When the etch step *MoO2Cl + *Cl → MoO2Cl2(g) (the Mo is an adatom, and takes Cl from the terrace) on Mo(110) with a terrace Cl coverage of 5.4 nm⁻² (1.12 nm² cell) is calculated with r2SCAN+rVV10, the Bader atomic charge of the reacting chlorine atom in the transition-state structure is -0.63 e.